Computed values

1. aqueous-phase [Al(HO2)2(H2O)4]+, octahedral, singlet, ligand bound by 2 O, protonated at O ×2; ligand, in any protonation state: peroxide: B3LYP-D4/C-PCM with 12 explicit outer waters mean Al–O_ligand bond distance 1.897 Å, Al–water bond distance (avg.) 1.936 Å, total number of HBs donated to the outer solvating waters 9, nHB accepted from outer-shell waters 5